Relaxed structures from a DFT study of Ta on Ge's site in Ge4SeS3 (P-1)

They can include metastable forms and reference structures, such as a clean host or a free molecule. Learned potentials proposed many of the starting structures, and made any amorphous part.

A periodic cell (Ge31S24Se8Ta, charge +2, net moment 1 μB), relaxed in DD-RSH-CAM:
64
Lattice="2.3529 -11.3034 -0.0003 -11.5463 -0.0593 -0.0006 -3.515 2.8268 -10.6645" pbc="T T T"
Ge -12.586 -7.399 -9.495
Ge -6.859 -7.244 -9.509
Ge -8.079 -1.776 -9.457
Ge -5.748 0.969 -9.484
Ge -4.72 -4.678 -9.435
Ge -10.313 -4.596 -9.383
Ge -13.738 -1.878 -9.446
Ge -11.41 0.98 -9.406
S -3.473 -7.839 -9.28
S -9.152 -7.846 -9.199
S -4.607 -2.321 -9.188
S -13.814 0.565 -9.153
S -12.688 -5.015 -9.063
S -10.441 -2.192 -9.077
S -8.121 0.639 -9.109
S -7.041 -4.916 -9.042
S -4.049 -5.03 -7.188
Se -6.375 -7.774 -7.099
S -5.151 0.618 -7.146
Se -0.572 -7.81 -7.02
S -9.824 -5.036 -7.027
Se -7.552 -2.1 -6.953
S -10.946 0.628 -7.027
Se -1.782 -2.129 -6.924
Ge -9.599 -7.433 -6.789
Ge -3.904 -7.378 -6.798
Ge -5.029 -1.778 -6.782
Ge -2.78 0.965 -6.824
Ge -1.667 -4.659 -6.724
Ge -10.803 -1.776 -6.706
Ge -8.57 0.988 -6.749
Ge -7.479 -4.617 -6.62
Ge -7.723 -6.75 -3.969
Ge -11.108 -3.891 -3.981
Ge -5.315 -3.829 -3.976
Ge -8.866 -1.094 -3.975
Ge -9.916 -9.577 -3.909
Ge -3.053 -1.106 -3.881
Ge -3.993 -9.515 -3.825
Ge -1.865 -6.902 -3.819
Se -5.196 -6.365 -3.808
S -7.566 -9.152 -3.652
Se -10.939 -6.443 -3.739
S -8.732 -3.502 -3.704
S -2.927 -3.513 -3.655
Se -12.104 -0.779 -3.686
Se -6.335 -0.721 -3.717
S -1.681 -9.244 -3.078
S -4.681 -9.123 -1.559
S -8.07 -6.292 -1.604
S -5.817 -3.519 -1.613
S 0.005 -3.531 -1.597
S -9.219 -0.695 -1.595
S 1.171 -9.043 -1.459
S -2.33 -6.303 -1.535
S -3.499 -0.725 -1.419
Ge -7.033 -9.577 -1.288
Ge -4.738 -6.69 -1.304
Ge -8.201 -3.88 -1.348
Ge -2.397 -3.892 -1.301
Ge -10.427 -6.632 -1.242
Ge -11.55 -1.191 -1.185
Ge -5.912 -1.137 -1.225
Ta -0.974 -9.722 -0.788

A periodic cell (Ge31S24Se8Ta, charge +1, net moment 2 μB), relaxed in DD-RSH-CAM:
64
Lattice="2.3529 -11.3034 -0.0003 -11.5463 -0.0593 -0.0006 -3.515 2.8268 -10.6645" pbc="T T T"
Ge -12.566 -7.434 -9.477
Ge -6.836 -7.251 -9.507
Ge -4.707 -4.684 -9.507
Ge -13.759 -1.868 -9.468
Ge -8.071 -1.78 -9.464
Ge -5.706 0.921 -9.481
Ge -10.299 -4.618 -9.379
Ge -11.415 0.989 -9.43
S -3.453 -7.893 -9.219
S -9.144 -7.849 -9.186
S -4.615 -2.303 -9.204
S -13.816 0.576 -9.154
S -12.673 -5.037 -9.066
S -7.035 -4.919 -9.057
S -10.434 -2.207 -9.088
S -8.099 0.632 -9.12
S -4.045 -5.037 -7.226
Se -6.369 -7.778 -7.09
S -10.934 0.622 -7.054
S -5.128 0.585 -7.132
Se -0.566 -7.814 -6.993
S -9.807 -5.046 -7.019
Se -7.55 -2.111 -6.962
Se -1.785 -2.126 -6.947
Ge -9.591 -7.444 -6.775
Ge -3.887 -7.374 -6.773
Ge -5.012 -1.817 -6.8
Ge -8.563 0.983 -6.763
Ge -2.759 0.951 -6.811
Ge -1.68 -4.659 -6.733
Ge -10.805 -1.78 -6.722
Ge -7.458 -4.626 -6.643
Ge -7.742 -6.742 -3.966
Ge -11.123 -3.905 -3.967
Ge -5.345 -3.82 -3.98
Ge -8.855 -1.085 -3.966
Ge -9.944 -9.563 -3.873
Ge -3.101 -1.047 -3.898
Ge -3.94 -9.492 -3.807
Ge -1.908 -6.902 -3.793
Se -5.217 -6.361 -3.817
S -7.583 -9.139 -3.656
Se -10.959 -6.444 -3.698
S -8.744 -3.498 -3.694
S -2.97 -3.462 -3.676
Se -12.115 -0.772 -3.718
Se -6.321 -0.719 -3.712
S -1.691 -9.184 -3.008
S -4.694 -9.115 -1.563
S -8.071 -6.292 -1.602
S -5.82 -3.526 -1.612
S -0.035 -3.506 -1.603
S -9.236 -0.684 -1.6
S -2.391 -6.233 -1.548
S -3.461 -0.74 -1.476
S 1.227 -9.085 -1.44
Ge -7.04 -9.563 -1.302
Ge -4.768 -6.673 -1.312
Ge -8.207 -3.882 -1.345
Ge -2.46 -3.832 -1.329
Ge -10.424 -6.718 -1.21
Ge -11.587 -1.163 -1.236
Ge -5.838 -1.128 -1.229
Ta -0.933 -9.729 -0.655

A periodic cell (Ge31S24Se8Ta, net moment 3 μB), relaxed in DD-RSH-CAM:
64
Lattice="2.3529 -11.3034 -0.0003 -11.5463 -0.0593 -0.0006 -3.515 2.8268 -10.6645" pbc="T T T"
Ge -12.519 -7.456 -9.518
Ge -6.783 -7.221 -9.542
Ge -4.704 -4.704 -9.491
Ge -13.754 -1.877 -9.473
Ge -8.047 -1.778 -9.459
Ge -5.678 0.924 -9.47
Ge -10.278 -4.627 -9.375
Ge -11.394 0.996 -9.437
S -9.091 -7.853 -9.189
S -3.38 -7.891 -9.232
S -4.603 -2.309 -9.19
S -13.799 0.568 -9.15
S -12.651 -5.053 -9.083
S -10.413 -2.209 -9.088
S -8.076 0.632 -9.113
S -7.041 -4.901 -9.032
S -4.014 -5.064 -7.22
Se -6.313 -7.774 -7.116
S -10.914 0.625 -7.066
S -5.106 0.585 -7.118
Se -0.52 -7.83 -7.01
S -9.803 -5.051 -7.013
Se -7.538 -2.104 -6.953
Se -1.767 -2.145 -6.954
Ge -9.554 -7.461 -6.784
Ge -3.828 -7.419 -6.815
Ge -4.995 -1.818 -6.791
Ge -2.729 0.941 -6.804
Ge -8.544 0.996 -6.763
Ge -1.653 -4.682 -6.75
Ge -10.79 -1.778 -6.726
Ge -7.457 -4.623 -6.63
Ge -7.762 -6.729 -3.961
Ge -11.142 -3.902 -3.957
Ge -5.359 -3.816 -3.976
Ge -8.866 -1.071 -3.954
Ge -10.027 -9.502 -3.855
Ge -3.132 -1.034 -3.871
Ge -3.951 -9.464 -3.818
Ge -1.922 -6.923 -3.792
Se -5.234 -6.351 -3.817
S -7.642 -9.119 -3.668
Se -10.971 -6.439 -3.692
S -8.763 -3.488 -3.681
S -2.988 -3.452 -3.671
Se -12.152 -0.738 -3.732
Se -6.337 -0.703 -3.698
S -1.721 -9.18 -2.991
S -4.75 -9.096 -1.592
S -8.082 -6.301 -1.597
S -2.409 -6.23 -1.553
S -5.837 -3.533 -1.61
S -0.059 -3.484 -1.605
S -9.277 -0.658 -1.604
S -3.462 -0.773 -1.459
S 1.225 -9.131 -1.449
Ge -7.097 -9.529 -1.319
Ge -4.79 -6.667 -1.323
Ge -8.219 -3.896 -1.336
Ge -2.48 -3.83 -1.325
Ge -11.632 -1.133 -1.266
Ge -10.444 -6.802 -1.209
Ge -5.823 -1.118 -1.221
Ta -1.025 -9.749 -0.584

A periodic cell (Ge31S24Se8Ta, charge -1, net moment 2 μB), relaxed in DD-RSH-CAM:
64
Lattice="2.3529 -11.3034 -0.0003 -11.5463 -0.0593 -0.0006 -3.515 2.8268 -10.6645" pbc="T T T"
Ge -6.555 -7.14 -9.647
Ge -4.702 -4.903 -9.597
Ge -2.336 -1.748 -9.454
Ge -12.415 -7.529 -9.419
Ge -10.246 -4.653 -9.361
Ge -8.036 -1.791 -9.444
Ge -5.62 0.852 -9.405
Ge -11.51 1.118 -9.425
S -3.307 -7.956 -9.242
S -4.665 -2.157 -9.16
S -9.289 -7.829 -9.126
S -12.614 -5.095 -9.091
S -7.041 -4.886 -9.125
S -10.406 -2.226 -9.098
S -13.894 0.624 -9.095
S -8.057 0.619 -9.129
S -4.03 -5.113 -7.302
Se -6.316 -7.755 -7.198
S -10.942 0.633 -7.082
S -9.779 -5.056 -7.004
Se -1.787 -2.146 -6.96
S -5.174 0.628 -7.029
Se -0.601 -7.802 -6.891
Ge -3.82 -7.46 -6.851
Se -7.55 -2.122 -6.945
Ge -9.597 -7.489 -6.788
Ge -1.687 -4.691 -6.794
Ge -10.807 -1.77 -6.758
Ge -5.001 -1.8 -6.82
Ge -8.574 1.022 -6.807
Ge -7.419 -4.654 -6.707
Ge -2.797 0.964 -6.739
Ge -7.749 -6.713 -3.962
Ge -11.133 -3.895 -3.959
Ge -5.365 -3.815 -3.974
Ge -8.859 -1.071 -3.96
Ge -10.008 -9.478 -3.864
Ge -3.142 -1.049 -3.881
Ge -3.927 -9.474 -3.811
Ge -1.902 -6.929 -3.785
Se -5.221 -6.35 -3.829
S -7.622 -9.106 -3.671
Se -10.961 -6.424 -3.67
S -8.759 -3.484 -3.676
S -2.99 -3.462 -3.67
Se -12.162 -0.721 -3.727
Se -6.34 -0.707 -3.678
S -1.678 -9.198 -2.988
S -4.729 -9.091 -1.595
S -8.054 -6.293 -1.596
S -2.404 -6.231 -1.553
S -5.836 -3.545 -1.611
S -0.061 -3.469 -1.604
S -9.28 -0.653 -1.605
S 1.281 -9.109 -1.451
S -3.466 -0.81 -1.457
Ge -7.079 -9.521 -1.307
Ge -4.786 -6.662 -1.322
Ge -8.212 -3.895 -1.317
Ge -2.478 -3.833 -1.307
Ge -11.638 -1.116 -1.26
Ge -10.42 -6.787 -1.162
Ge -5.835 -1.129 -1.171
Ta -0.93 -9.811 -0.623

A periodic cell (Ge31S24Se8Ta, charge -2, net moment 1 μB), relaxed in DD-RSH-CAM with forces of up to 0.13 eV/Å left:
64
Lattice="2.3529 -11.3034 -0.0003 -11.5463 -0.0593 -0.0006 -3.515 2.8268 -10.6645" pbc="T T T"
Ge -6.501 -7.085 -9.735
Ge -4.703 -5.021 -9.676
Ge -12.411 -7.56 -9.393
Ge -8.009 -1.795 -9.415
Ge -2.318 -1.769 -9.406
Ge -5.593 0.827 -9.378
Ge -11.511 1.127 -9.386
S -3.284 -8.008 -9.252
Ge -10.233 -4.672 -9.316
S -9.319 -7.836 -9.092
S -7.008 -4.888 -9.101
S -10.383 -2.237 -9.068
S -4.625 -2.147 -9.131
S -13.884 0.612 -9.065
S -8.038 0.6 -9.092
S -12.594 -5.108 -9.049
S -4.016 -5.146 -7.298
Se -6.306 -7.762 -7.2
S -10.928 0.623 -7.051
S -9.752 -5.073 -6.963
S -5.152 0.605 -7.001
Se -0.61 -7.81 -6.861
Se -7.506 -2.151 -6.929
Se -1.76 -2.157 -6.916
Ge -9.601 -7.507 -6.765
Ge -3.832 -7.472 -6.827
Ge -1.703 -4.719 -6.754
Ge -4.952 -1.826 -6.809
Ge -8.562 1.045 -6.772
Ge -7.378 -4.69 -6.685
Ge -10.778 -1.778 -6.731
Ge -2.787 0.955 -6.71
Ge -5.373 -3.823 -3.969
Ge -8.858 -1.07 -3.951
Ge -7.744 -6.71 -3.941
Ge -11.153 -3.885 -3.94
Ge -3.167 -1.039 -3.902
Ge -10.024 -9.458 -3.825
Ge -3.891 -9.472 -3.795
Ge -1.915 -6.943 -3.754
Se -5.221 -6.355 -3.787
S -7.627 -9.106 -3.658
S -8.774 -3.482 -3.658
S -3.001 -3.447 -3.672
Se -12.182 -0.702 -3.708
Se -6.338 -0.715 -3.667
Se -10.975 -6.413 -3.64
S -1.639 -9.225 -2.957
S -4.722 -9.096 -1.588
S -8.062 -6.282 -1.572
S -5.84 -3.548 -1.605
S -0.076 -3.453 -1.59
S -9.286 -0.641 -1.599
S -2.416 -6.208 -1.538
S -3.469 -0.844 -1.465
S 1.311 -9.084 -1.41
Ge -7.069 -9.51 -1.301
Ge -4.778 -6.658 -1.281
Ge -8.215 -3.889 -1.298
Ge -2.503 -3.803 -1.3
Ge -11.65 -1.098 -1.244
Ge -5.837 -1.122 -1.162
Ge -10.435 -6.767 -1.132
Ta -0.871 -9.861 -0.601

A periodic cell (Ge31S24Se8Ta, charge -3), relaxed in DD-RSH-CAM:
64
Lattice="2.3529 -11.3034 -0.0003 -11.5463 -0.0593 -0.0006 -3.515 2.8268 -10.6645" pbc="T T T"
Ge -6.472 -7.106 -9.805
Ge -4.706 -5.03 -9.713
Ge -12.42 -7.546 -9.448
Ge -7.975 -1.798 -9.427
Ge -2.303 -1.778 -9.423
Ge -5.582 0.831 -9.4
Ge -11.473 1.107 -9.401
S -3.261 -7.957 -9.339
Ge -10.22 -4.679 -9.343
S -9.232 -7.868 -9.115
S -12.595 -5.102 -9.086
S -7.028 -4.891 -9.119
S -10.367 -2.239 -9.091
S -4.61 -2.115 -9.144
S -13.856 0.609 -9.086
S -8.019 0.6 -9.113
S -4.026 -5.136 -7.344
Se -6.276 -7.767 -7.243
S -10.897 0.606 -7.068
S -9.751 -5.084 -6.991
S -5.154 0.62 -7.024
Se -0.577 -7.814 -6.917
Ge -3.809 -7.475 -6.913
Se -1.747 -2.158 -6.933
Se -7.507 -2.139 -6.938
Ge -9.576 -7.526 -6.8
Ge -1.713 -4.719 -6.793
Ge -10.75 -1.799 -6.753
Ge -4.939 -1.822 -6.824
Ge -8.53 1.041 -6.79
Ge -7.365 -4.692 -6.73
Ge -2.783 0.953 -6.737
Ge -7.787 -6.689 -3.968
Ge -11.176 -3.883 -3.96
Ge -5.41 -3.795 -3.987
Ge -8.882 -1.049 -3.97
Ge -10.056 -9.435 -3.901
Ge -3.198 -1.027 -3.935
Ge -3.941 -9.438 -3.819
Ge -1.954 -6.939 -3.768
Se -5.256 -6.327 -3.828
Se -12.209 -0.687 -3.753
S -7.675 -9.085 -3.714
Se -11.009 -6.413 -3.651
S -8.798 -3.464 -3.673
S -3.033 -3.427 -3.698
Se -6.368 -0.681 -3.664
S -1.683 -9.205 -2.962
S -4.811 -9.042 -1.641
S -8.089 -6.282 -1.593
S -2.463 -6.183 -1.56
S -5.861 -3.534 -1.624
S -0.109 -3.435 -1.617
S -9.317 -0.616 -1.623
S 1.287 -9.114 -1.473
S -3.479 -0.842 -1.481
Ge -7.154 -9.482 -1.329
Ge -4.841 -6.619 -1.324
Ge -8.232 -3.885 -1.314
Ge -2.536 -3.773 -1.308
Ge -11.68 -1.071 -1.286
Ge 1.073 -6.751 -1.136
Ge -5.831 -1.074 -1.148
Ta -0.921 -9.854 -0.653

A periodic cell (Ge31S24Se8Ta, charge -1), relaxed in DD-RSH-CAM with forces of up to 0.13 eV/Å left:
64
Lattice="2.3529 -11.3034 -0.0003 -11.5463 -0.0593 -0.0006 -3.515 2.8268 -10.6645" pbc="T T T"
Ge -6.552 -7.106 -9.732
Ge -4.699 -5.015 -9.688
Ge -12.347 -7.549 -9.351
Ge -8.034 -1.79 -9.421
Ge -2.32 -1.772 -9.409
Ge -5.612 0.806 -9.388
Ge -11.561 1.149 -9.402
Ge -10.235 -4.645 -9.321
S -3.359 -8.048 -9.237
S -4.625 -2.181 -9.153
S -9.473 -7.794 -9.105
S -6.992 -4.89 -9.134
S -10.403 -2.218 -9.072
S -13.91 0.607 -9.071
S -8.058 0.598 -9.103
S -12.579 -5.109 -9.036
S -4.019 -5.146 -7.309
Se -6.371 -7.754 -7.216
S -10.963 0.649 -7.064
S -9.751 -5.049 -6.966
S -5.164 0.581 -7.015
Se -7.513 -2.158 -6.941
Se -1.778 -2.159 -6.918
Se -0.667 -7.81 -6.823
Ge -9.65 -7.473 -6.75
Ge -3.881 -7.461 -6.816
Ge -4.961 -1.846 -6.826
Ge -8.597 1.051 -6.789
Ge -7.374 -4.689 -6.693
Ge -1.704 -4.721 -6.739
Ge -10.804 -1.753 -6.737
Ge -2.808 0.948 -6.712
Ge -5.361 -3.826 -3.974
Ge -8.851 -1.071 -3.97
Ge -7.733 -6.705 -3.945
Ge -11.152 -3.877 -3.947
Ge -3.15 -1.044 -3.925
Ge -9.977 -9.489 -3.83
Ge -3.867 -9.493 -3.788
Se -5.215 -6.362 -3.782
Ge -1.91 -6.95 -3.749
S -8.77 -3.477 -3.671
S -2.99 -3.451 -3.678
Se -12.162 -0.713 -3.704
Se -6.326 -0.727 -3.686
S -7.593 -9.105 -3.647
Se -10.975 -6.408 -3.646
S -1.614 -9.246 -2.963
S -4.673 -9.12 -1.562
S -8.067 -6.253 -1.578
S -5.831 -3.534 -1.606
S -0.065 -3.46 -1.59
S -9.265 -0.651 -1.604
S -2.401 -6.209 -1.536
S -3.464 -0.813 -1.474
S 1.3 -9.02 -1.398
Ge -7.021 -9.529 -1.3
Ge -4.755 -6.665 -1.273
Ge -8.212 -3.859 -1.311
Ge -2.494 -3.803 -1.305
Ge -11.632 -1.109 -1.23
Ge -5.844 -1.129 -1.184
Ge -10.427 -6.685 -1.14
Ta -0.786 -9.851 -0.602

A periodic cell (Ge31S24Se8Ta, net moment 1 μB), relaxed in DD-RSH-CAM:
64
Lattice="2.3529 -11.3034 -0.0003 -11.5463 -0.0593 -0.0006 -3.515 2.8268 -10.6645" pbc="T T T"
Ge -6.606 -7.145 -9.692
Ge -4.684 -4.861 -9.602
Ge -8.056 -1.788 -9.429
Ge -2.316 -1.763 -9.428
Ge -5.649 0.844 -9.394
Ge -11.558 1.138 -9.404
Ge -12.321 -7.538 -9.348
Ge -10.239 -4.631 -9.338
S -3.376 -7.989 -9.225
S -4.649 -2.198 -9.164
S -9.47 -7.794 -9.109
S -12.584 -5.11 -9.054
S -7.003 -4.896 -9.14
S -10.421 -2.212 -9.075
S -13.913 0.601 -9.075
S -8.077 0.61 -9.111
S -4.03 -5.107 -7.29
Se -6.392 -7.754 -7.21
S -10.974 0.654 -7.062
S -9.767 -5.038 -6.98
S -5.185 0.599 -7.028
Se -1.785 -2.164 -6.939
Se -7.54 -2.146 -6.943
Se -0.663 -7.815 -6.823
Ge -3.901 -7.441 -6.816
Ge -1.681 -4.71 -6.755
Ge -5.001 -1.824 -6.813
Ge -8.607 1.038 -6.788
Ge -9.65 -7.463 -6.745
Ge -7.401 -4.672 -6.689
Ge -10.816 -1.75 -6.736
Ge -2.819 0.947 -6.716
Ge -7.722 -6.716 -3.954
Ge -11.125 -3.886 -3.958
Ge -5.346 -3.826 -3.969
Ge -8.847 -1.077 -3.966
Ge -9.95 -9.512 -3.863
Ge -3.11 -1.075 -3.896
Ge -3.9 -9.502 -3.789
Ge -1.879 -6.948 -3.758
Se -5.201 -6.362 -3.801
Se -10.949 -6.418 -3.654
S -8.749 -3.485 -3.676
S -2.969 -3.485 -3.658
Se -12.136 -0.733 -3.696
Se -6.323 -0.724 -3.677
S -7.578 -9.117 -3.644
S -1.64 -9.24 -2.981
S -8.051 -6.265 -1.584
S -5.822 -3.539 -1.601
S -0.036 -3.488 -1.589
S -9.248 -0.666 -1.593
S -4.677 -9.125 -1.55
S -2.369 -6.25 -1.525
S -3.464 -0.777 -1.453
S 1.275 -9.04 -1.425
Ge -7.028 -9.544 -1.29
Ge -4.747 -6.68 -1.288
Ge -8.203 -3.866 -1.316
Ge -2.454 -3.845 -1.293
Ge -10.394 -6.702 -1.152
Ge -11.603 -1.141 -1.22
Ge -5.849 -1.145 -1.172
Ta -0.822 -9.817 -0.625
